Simulation summary

rubidium strontium bismuth oxide (RbSrBi2O6) in P4/mmm, #123 by r2SCAN → energy of formation -1.6 eV per atom
Cu2CdGeS4 in I-42m by r2SCAN → energy of formation -0.5 eV per atom
Ga5Si11As4 in Pm, #6 by r2SCAN → energy of formation -0.1 eV per atom
ordered Ge0.5Si0.5 in Pmma, #51 by r2SCAN → energy of formation 0.0 eV per atom
Tl2PbGeI6 in R3, #146 by r2SCAN → energy of formation -0.6 eV per atom
RbAsS2 in C2/c, #15 by r2SCAN+rVV10 → energy of formation -0.7 eV per atom
cadmium phosphide (CdP2) in I4122, #98 by r2SCAN+rVV10 → energy of formation -0.2 eV per atom
BaMgHg in P63/mmc by r2SCAN → energy of formation -0.3 eV per atom